Computed values

- Ti substituting for Ni at the Σ5 (210)[001] symmetric tilt grain boundary in CsCl-type NiAl, 5.45 solute atoms per nm²: r2SCAN (remark: the solute changed the boundary's structure) smallest distance between an titanium atom and any nickel atom 2.54 Å, smallest distance between an titanium atom and any aluminum atom 2.71 Å, minimum Ti-Ti internuclear distance 2.86 Å, Q_Bader of solute Ti 1.00 e, normal expansion relative to the clean grain boundary 0.60 Å